DFT results

AM05 predicts that a nanosheet of chromium(III) chloride has an electron affinity of 4.6 eV.

HSE12 predicts that the (110) surface of InMnI3 (space group No. 12) (8.5 Å slab) (remark: not the ground state) has an electron affinity of 3.3 eV.

r²SCAN+D3(BJ) predicts that a nanosheet of Ca2HgBr6 (space group No. 12) (3-layer stack) has an electron affinity of 4.9 eV.

PBEsol predicts that the (100) surface of Ba2CdP2 (space group No. 36) (6.7 Å slab) has an electron affinity of 2.6 eV.

vdW-DF-C09 gives the (10-10) surface of barium hafnium sulfide (space group No. 167) (4.1 Å slab) an electron affinity of 3.5 eV.

r²SCAN+rVV10 gives the (11-20) surface of FrLuSe2 (space group No. 166) (8.2 Å slab) an electron affinity of 2.0 eV.

r2SCAN gives a (010) film of BiSb3Te6 (about 8 Å thick (on the ordered crystal's own axes)) an electron affinity of 4.2 eV.

HSE06 gives a (11-20) slab of CdInSbSe (film thickness ~9 Å, plane indexed on the ordered lattice, As replacing the outermost Sb atoms) an electron affinity of 3.9 eV.